First-principles data

When In₂PdBa₂ in C2/m is calculated with r2SCAN, the unscreened free-electron (Drude) plasma energy is 2.84 eV, the minimum unscreened plasma energy over polarizations is 1.75 eV, the energy of the lowest plasmon mode is 9.38 eV, the plasmonic quality factor −ε1/ε2 at 633 nm is 0.33, the solar energy absorption of an opaque layer is 44 % and the daylight transmittance of a 10 nm film is 41 %.
When Ga₃AgPt₁₂ in P4/mmm is calculated with r2SCAN, the unscreened free-electron (Drude) plasma energy is 4.24 eV, the minimum unscreened plasma energy over polarizations is 3.46 eV, the energy of the lowest plasmon mode is 21.68 eV, the plasmonic quality factor −ε1/ε2 at 633 nm is 0.09, the solar energy absorption of an opaque layer is 36 % and the daylight transmittance of a 10 nm film is 15 %.
When SnPt₂Sb₃ in Pm is calculated with r2SCAN, the unscreened free-electron (Drude) plasma energy is 3.83 eV, the minimum unscreened plasma energy over polarizations is 2.50 eV, the energy of the lowest plasmon mode is 16.64 eV, the solar energy absorption of an opaque layer is 46 %, the daylight transmittance of a 10 nm film is 17 % and the energy width ΔE of the hyperbolic window is 0.00 eV.
When Y4PtIn12 in Im-3m is calculated with r2SCAN, the unscreened free-electron (Drude) plasma energy is 3.16 eV, the energy of the lowest plasmon mode is 12.14 eV, the plasmonic quality factor −ε1/ε2 at 633 nm is 0.22, the solar energy absorption of an opaque layer is 33 %, the daylight transmittance of a 10 nm film is 17 % and the average interband dielectric loss factor ε″ over the 800–2500 nm band is 57.
We ran r2SCAN on SnGa₃Zn₄Ca₂ in P-4m2 and found that its unscreened free-electron (Drude) plasma energy is 5.64 eV, its minimum unscreened plasma energy over polarizations is 4.70 eV, its energy of the lowest plasmon mode is 12.83 eV, its solar energy absorption of an opaque layer is 39 %, its daylight transmittance of a 10 nm film is 19 % and its energy width ΔE of the hyperbolic window is 0.00 eV.
We ran r2SCAN on NiGeSe in P21/c and found that its unscreened free-electron (Drude) plasma energy is 1.56 eV, its minimum unscreened plasma energy over polarizations is 1.47 eV, its energy of the lowest plasmon mode is 19.74 eV, its solar energy absorption of an opaque layer is 47 %, its daylight transmittance of a 10 nm film is 15 % and its energy width ΔE of the hyperbolic window is 0.00 eV.
When Ga₂Pd₉Te in P4/mmm is calculated with r2SCAN, the unscreened free-electron (Drude) plasma energy is 2.57 eV, the minimum unscreened plasma energy over polarizations is 2.46 eV, the plasmonic quality factor −ε1/ε2 at 633 nm is 0.16, the solar energy absorption of an opaque layer is 37 %, the daylight transmittance of a 10 nm film is 15 % and the energy width ΔE of the hyperbolic window is 0.00 eV.
When Ga₄InAg₈ in C2/m is calculated with r2SCAN, the unscreened free-electron (Drude) plasma energy is 6.29 eV, the minimum unscreened plasma energy over polarizations is 5.67 eV, the energy of the lowest plasmon mode is 9.80 eV, the plasmonic quality factor −ε1/ε2 at 633 nm is 1.3, the solar energy absorption of an opaque layer is 19 % and the daylight transmittance of a 10 nm film is 23 %.
We ran r2SCAN on La3Zn11 in Immm and found that its unscreened free-electron (Drude) plasma energy is 3.08 eV, its minimum unscreened plasma energy over polarizations is 2.56 eV, its energy of the lowest plasmon mode is 12.45 eV, its plasmonic quality factor −ε1/ε2 at 633 nm is 0.26, its solar energy absorption of an opaque layer is 34 % and its daylight transmittance of a 10 nm film is 18 %.
When Sr₄As₃ in I-43d is calculated with r2SCAN+rVV10, the unscreened free-electron (Drude) plasma energy is 1.67 eV, the energy of the lowest plasmon mode is 11.44 eV, the solar energy absorption of an opaque layer is 72 %, the daylight transmittance of a 10 nm film is 86 % and the average interband dielectric loss factor ε″ over the 800–2500 nm band is 7.1.
We ran r2SCAN+rVV10 on InAg₂SiTe₄ in Fmm2 and found that its unscreened free-electron (Drude) plasma energy is 2.80 eV, its minimum unscreened plasma energy over polarizations is 1.03 eV, its energy of the lowest plasmon mode is 13.64 eV, its interband threshold energy Eib is 0.98 eV, its solar energy absorption of an opaque layer is 67 % and its daylight transmittance of a 10 nm film is 60 %.
When Hf2Al3Ge3 in P-4m2 is calculated with r2SCAN, the unscreened free-electron (Drude) plasma energy is 4.74 eV, the minimum unscreened plasma energy over polarizations is 4.57 eV, the energy of the lowest plasmon mode is 17.82 eV, the solar energy absorption of an opaque layer is 38 %, the daylight transmittance of a 10 nm film is 15 % and the energy width ΔE of the hyperbolic window is 0.00 eV.
We ran r2SCAN on IrNb₂Hf in F-43m and found that its unscreened free-electron (Drude) plasma energy is 4.93 eV, its energy of the lowest plasmon mode is 14.37 eV, its plasmonic quality factor −ε1/ε2 at 633 nm is 0.05, its solar energy absorption of an opaque layer is 34 %, its daylight transmittance of a 10 nm film is 15 % and its average interband dielectric loss factor ε″ over the 800–2500 nm band is 61.
We ran r2SCAN on Ga₁₀PdSr₂ in I4/mmm and found that its unscreened free-electron (Drude) plasma energy is 4.92 eV, its minimum unscreened plasma energy over polarizations is 2.88 eV, its energy of the lowest plasmon mode is 13.26 eV, its plasmonic quality factor −ε1/ε2 at 633 nm is 0.05, its solar energy absorption of an opaque layer is 36 % and its daylight transmittance of a 10 nm film is 20 %.
When SnAlAu in P4/nmm is calculated with r2SCAN, the unscreened free-electron (Drude) plasma energy is 6.05 eV, the minimum unscreened plasma energy over polarizations is 5.91 eV, the energy of the lowest plasmon mode is 14.14 eV, the plasmonic quality factor −ε1/ε2 at 633 nm is 0.03, the solar energy absorption of an opaque layer is 33 % and the daylight transmittance of a 10 nm film is 12 %.
When InAgPdCa in F-43m is calculated with r2SCAN, the unscreened free-electron (Drude) plasma energy is 6.68 eV, the energy of the lowest plasmon mode is 11.30 eV, the plasmonic quality factor −ε1/ε2 at 633 nm is 2.7, the solar energy absorption of an opaque layer is 24 %, the daylight transmittance of a 10 nm film is 56 % and the average interband dielectric loss factor ε″ over the 800–2500 nm band is 25.